PET-OMat-S (machine-learned potential) run on AgAu5Cu (space group Imm2) (remark: doubtful: the cell and its end members may not have kept one structure) finished: Ag6Cu–Au6Cu mixing energy (Immm endmembers as reference) = -24.23 meV per atom